First-principles data

At the DFT (r2SCAN) level, Ag$_3$Ba$_2$Ga$_6$Hg (P$\bar{6}$m2, No. 187) shows a mean density of states in a window of roughly ±0.4 eV centred on E$_F$ of 0.352 states/eV per atom, an arithmetic mean of the Voigt and Reuss shear moduli of 25.81 GPa, an aggregate Young's modulus Y (VRH) of 67.51 GPa, a maximum zone-centre vibrational frequency of the computational cell of 189.3 cm-1, a ν$_{VRH}$ of 0.308 and a speed of sound (longitudinal, polycrystalline) of 3.485 km/s. At the DFT-PBEsol level, Au$_{\mathrm{In}}$ in InPd$_3$ (Pm$\bar{3}$m, No. 221) (1/8 substitution) shows a mean density of states in a window of roughly ±0.4 eV centred on E$_F$ of 0.815 states/eV per atom. At the hybrid DFT (HSE06) level, a neutral Ni vacancy in La2NiN2 (I4/mmm) (25-atom cell) shows a mean density of states in a window of roughly ±0.4 eV centred on E$_F$ of 0.138 states/eV per atom. According to optB88-vdW, a neutral V-on-W antisite in V3W (P4/mmm) (32-atom cell) has a mean density of states in a window of roughly ±0.4 eV centred on E$_F$ of 1.386 states/eV per atom. According to r2SCAN-L, AsGa$_3$In$_3$N$_5$ (Cm, No. 8) has a mean density of states in a window of roughly ±0.4 eV centred on E$_F$ of 0.075 states/eV per atom. At the OFR2 level, neutral V$_{\mathrm{Nb}}$ in N$_2$Nb$_3$ (R$\bar{3}$c, No. 167) (40-atom supercell) shows a mean density of states in a window of roughly ±0.4 eV centred on E$_F$ of 0.392 states/eV per atom. According to MS2, NbSe (niobium monoselenide) (P$\bar{6}$m2, No. 187) has a mean density of states in a window of roughly ±0.4 eV centred on E$_F$ of 0.686 states/eV per atom. According to DFT-PBEsol, Mn$_{\mathrm{Co}}$ in Co$_2$IrNi (P4/mmm, No. 123) (Mn doping level: 6.25%) has a mean density of states in a window of roughly ±0.4 eV centred on E$_F$ of 1.362 states/eV per atom, a spin polarization near E$_F$ of -12.97 %, a net μ$_{spin}$ per cell of 31.81 Bohr magnetons and a highest spin moment of any atom of 2.049 Bohr magnetons. At the DFT (r2SCAN) level, Pb$_{\mathrm{V}}$ in VSi$_2$ (vanadium disilicide) (P3$_2$12, No. 153) (1/9 substitution) shows a mean density of states in a window of roughly ±0.4 eV centred on E$_F$ of 0.416 states/eV per atom. At the DFT (LDA) level, Pt substituting for Ru (site 1 of 2) in HfZr5Ru4 (P4/mmm) (25% Pt) shows a mean density of states in a window of roughly ±0.4 eV centred on E$_F$ of 0.739 states/eV per atom. At the LAK level, InNi$_6$Sn (P$\bar{6}$m2, No. 187) shows a mean density of states in a window of roughly ±0.4 eV centred on E$_F$ of 1.029 states/eV per atom. According to DFT (r2SCAN), neutral Au$_{\mathrm{Cu}}$ (next to 1 Au and 11 Cu) in AuCu$_4$ (Immm, No. 71) (35-atom supercell) has a mean density of states in a window of roughly ±0.4 eV centred on E$_F$ of 0.280 states/eV per atom. At the DFT-PBEsol level, neutral V$_{\mathrm{In}}$ (next to 3 N) in Al$_3$As$_4$In$_3$N$_2$ (P3m1, No. 156) (36-atom supercell) shows a mean density of states in a window of roughly ±0.4 eV centred on E$_F$ of 0.316 states/eV per atom. At the r2SCAN+SOC level, Cu$_4$Ga$_6$La (P$\bar{6}$m2, No. 187) shows a mean density of states in a window of roughly ±0.4 eV centred on E$_F$ of 0.305 states/eV per atom. At the DFT (r2SCAN) level, neutral La$_{\mathrm{Ba}}$ in Ba$_2$Co$_2$LaO$_8$Ta (P4/mmm, No. 123) (28-atom supercell) (remark: doubtful) shows a mean density of states in a window of roughly ±0.4 eV centred on E$_F$ of 0.193 states/eV per atom, a spin polarization near E$_F$ of -61.03 % and a net μ$_{spin}$ per cell of 10.1 Bohr magnetons. According to OFR2, Mg$_{\mathrm{Si}}$ (site 2 of 7) in CSi$_7$ (Pm, No. 6) (1/28 substitution) has a mean density of states in a window of roughly ±0.4 eV centred on E$_F$ of 0.130 states/eV per atom. According to hybrid DFT (HSE06), Al$_4$La$_3$ (Immm, No. 71) has a mean density of states in a window of roughly ±0.4 eV centred on E$_F$ of 0.699 states/eV per atom, an arithmetic mean of the Voigt and Reuss shear moduli of 32.48 GPa, an aggregate Young's modulus Y (VRH) of 80.61 GPa, a maximum zone-centre vibrational frequency of the computational cell of 374.7 cm-1, a ν$_{VRH}$ of 0.241 and a speed of sound (longitudinal, polycrystalline) of 4.638 km/s. According to BEEF-vdW, Cl substituting for F (site 3 of 3) in Pd2InF8 (C2/m) (1 in 24) has a mean density of states in a window of roughly ±0.4 eV centred on E$_F$ of 0.257 states/eV per atom. According to r2SCAN-L, Ca2AgGa6Sn (P-4m2) has a mean density of states in a window of roughly ±0.4 eV centred on E$_F$ of 0.240 states/eV per atom. According to HSE12, Al$_2$Cu$_3$Y (P6/mmm, No. 191) has a mean density of states in a window of roughly ±0.4 eV centred on E$_F$ of 0.329 states/eV per atom. At the hybrid DFT (HSE06) level, neutral Si$_{\mathrm{i}}$ in C$_5$Ge$_2$Si$_7$ (Imm2, No. 44) (28-atom supercell) shows a mean density of states in a window of roughly ±0.4 eV centred on E$_F$ of 0.094 states/eV per atom. According to DFT-PBEsol, a neutral Pd vacancy in V3Mo2Pd (P4/mmm) (24-atom cell) has a mean density of states in a window of roughly ±0.4 eV centred on E$_F$ of 0.977 states/eV per atom. At the hybrid DFT (HSE06) level, YNp3H8 (Pm-3m) (remark: doubtful: the cells may be in different spin or electronic states, so their differences needn't come from the stated change) shows a mean density of states in a window of roughly ±0.4 eV centred on E$_F$ of 0.168 states/eV per atom, a spin polarization near E$_F$ of -32.54 %, a highest spin moment of any atom of 3.368 Bohr magnetons and a mixing enthalpy with respect to Fm$\bar{3}$m NpH$_2$ and Fm$\bar{3}$m YH$_2$ of -101.6 meV per atom. At the optB88-vdW level, Sn$_{\mathrm{Ga}}$ in Ag$_4$AuGa (Amm2, No. 38) (1/6 substitution) shows a mean density of states in a window of roughly ±0.4 eV centred on E$_F$ of 0.280 states/eV per atom. According to DFT-PBEsol, AlCa$_2$Cu$_3$Sn$_4$ (P$\bar{4}$m2, No. 115) has a mean density of states in a window of roughly ±0.4 eV centred on E$_F$ of 0.271 states/eV per atom. According to hybrid DFT (HSE06), Tl substituting for In in MnPd6In (P4/mmm) (1 in 4) has a mean density of states in a window of roughly ±0.4 eV centred on E$_F$ of 0.461 states/eV per atom, a spin polarization near E$_F$ of -28.73 %, a net μ$_{spin}$ per cell of 20.89 Bohr magnetons and a highest spin moment of any atom of 4.461 Bohr magnetons. According to DFT (LDA), neutral V$_{\mathrm{Se}}$ (next to 2 Ga) in AlGa$_3$In$_4$Se$_8$ (P$\bar{4}$2m, No. 111) (32-atom supercell) has a mean density of states in a window of roughly ±0.4 eV centred on E$_F$ of 0.170 states/eV per atom. According to HISS, Mn$_{\mathrm{Mg}}$ in La$_2$MgN$_2$ (I4/mmm, No. 139) (1/5 substitution) has a mean density of states in a window of roughly ±0.4 eV centred on E$_F$ of 0.244 states/eV per atom, a spin polarization near E$_F$ of 6.40 %, a net μ$_{spin}$ per cell of 3.953 Bohr magnetons and a highest spin moment of any atom of 3.849 Bohr magnetons. According to DFT-PBEsol, Ag$_{16}$BiCa$_4$Sb$_3$ (P$\bar{4}$3m, No. 215) has a mean density of states in a window of roughly ±0.4 eV centred on E$_F$ of 0.344 states/eV per atom, an arithmetic mean of the Voigt and Reuss shear moduli of 26.12 GPa, an aggregate Young's modulus Y (VRH) of 70.76 GPa, a maximum zone-centre vibrational frequency of the computational cell of 223.7 cm-1, a mixing enthalpy with respect to F$\bar{4}$3m CaAg$_4$Bi and F$\bar{4}$3m CaAg$_4$Sb of -0.626 meV per atom and a ν$_{VRH}$ of 0.354. At the MS-PBEl level, Fe15Ni (Pm-3m) shows a mean density of states in a window of roughly ±0.4 eV centred on E$_F$ of 0.870 states/eV per atom, a spin polarization near E$_F$ of -16.66 % and a highest spin moment of any atom of 2.601 Bohr magnetons. According to SG4, C$_4$NbTa$_2$V (R$\bar{3}$m, No. 166) has a mean density of states in a window of roughly ±0.4 eV centred on E$_F$ of 0.382 states/eV per atom. At the BEEF-vdW level, InPtTi (P$\bar{6}$2m, No. 189) shows a mean density of states in a window of roughly ±0.4 eV centred on E$_F$ of 0.694 states/eV per atom, a spin polarization near E$_F$ of 15.03 % and a highest spin moment of any atom of 0.344 Bohr magnetons.